First-principles data

potassium thallium iodide (KTlI2) [R-3m, #166] by MS2 → formation energy -1.16 eV/atom